| crystal | case | functional | remark | result |
|---|---|---|---|---|
| CO on tetragonal WSi<sub>2</sub>(112) with Si termination | - | detailed balance with unit sticking on optB88-vdW//rev-vdW-DF2 | the same calculation in rev-vdW-DF2 missed its lab check on binding energies | common logarithm of the desorption rate coefficient k<sub>des</sub> in s⁻¹ at 200 °C 7.9; common logarithm of the desorption rate coefficient k<sub>des</sub> in s⁻¹ at 300 °C 9.3; common logarithm of the desorption rate coefficient k<sub>des</sub> in s⁻¹ at 400 °C 10.2 |
| GaAs(110)-supported Ag_6 cluster (bare support) | unreacted adsorbed state | r2SCAN+rVV10 | this method missed its lab check; a larger cell may hold a lower, longer shape; the flat form isn't level | energy of the heaped or upright form less the flat-lying form 0.40 eV |
| amorphous oxide with a metal composition of In:Ga:Zn = 10:1:1 | O atom (bonded to 4 In; 2.75 Å from the defect) at interstitial H (charge +1; as a hydroxyl; nearest metals Ga at 2.4 Å, In at 2.6 Å, In at 2.9 Å, In at 3.1 Å and In at 3.3 Å) | HSE06 on r2SCAN geometries | such values missed their lab check; a learned potential made the glass; includes a lasting rearrangement of the glass | nuclear quadrupole coupling constant C_Q of ¹⁷O 1.03 MHz |
| a-Si<sub>2</sub>N<sub>2</sub>O with mixed termination (1.7 NH<sub>2</sub> + 3.4 OH + 3.4 NH per nm²) | GeCl4 adsorbed, 1.18 nm² supercell | r2SCAN+rVV10 | includes a surface proton's move; one patch of a glass that a learned potential made; the slab has a lower form | supercell dipole moment change due to adsorption, positive when the positive end points to the vacuum -0.71 e Å; shift in the adsorption energy due to zero-point vibrations 0.09 eV; harmonic adsorption entropy at 250 °C and 1 bar -184 J/(mol K) |
| gaseous SiMe2(CF3) | name: dimethyl(trifluoromethyl)silicon | binary-encounter-Bethe (BEB) theory on Hartree-Fock orbitals with an ωB97M-V threshold | not checked against measurements | total cross section for ionization by electron impact at 10 eV 0.257 Å²; total cross section for ionization by electron impact at 12 eV 0.522 Å²; total cross section for ionization by electron impact at 15 eV 1.14 Å²; total cross section for ionization by electron impact at 20 eV 3.23 Å²; total cross section for ionization by electron impact at 30 eV 7.24 Å²; total cross section for ionization by electron impact at 50 eV 11.1 Å² |
| CH<sub>3</sub>NH(a) → CH<sub>3</sub>(a) + NH(a) at the Si-terminated TaSi<sub>2</sub>(10-12) surface | - | r2SCAN+rVV10//rev-vdW-DF2 | not checked against measurements; the surface itself rearranges | ΔE of reaction with adsorbates at infinite separation -0.81 eV |
| amorphous HfO2 | reaction Hf-O + HCl → Hf-Cl + H-O of one molecule with one Hf-O bond, at one 2.12 Å bond picked as typical, with the attacked Hf bonded to 7 O, and the leaving O to 4 Hf at angles of 97°, 103° and 104° to the bond | PBE0-D3(BJ) on r2SCAN+rVV10 geometries | the same calculation in r2SCAN+rVV10 missed its lab check on reaction energies; a learned potential made the glass; other bonds change too; the search is unsure in glasses with a metal; the molecule falls apart with no barrier; the attacked bond doesn't fully break; includes a lasting rearrangement of the glass | E(product) − E(empty glass) − E(free molecule) 1.76 eV |
| InGaZnO<sub>4</sub> in the amorphous phase | O atom (bonded to 2 In and 2 Ga; 3.67 Å from the defect) at interstitial H (charge -1; as H on metal; nearest metals Zn at 1.7 Å, Ga at 1.7 Å, Zn at 2.7 Å, Ga at 3.2 Å and Ga at 3.2 Å) | HSE06 on r2SCAN geometries | such values missed their lab check; a learned potential made the glass; usually not the lowest form at this charge | nuclear quadrupole coupling constant C_Q of ¹⁷O 2.82 MHz |